We ran PBEsol on Cu segregated to the (213̄1) twin boundary in hexagonal close-packed Ru (1.07 at/nm² of solute) (remark: the same calculation in r2SCAN missed its lab check) and found that its most negative segregation energy among the sites, from the most stable site in bulk Ru (negative = attractive) is -0.74 eV.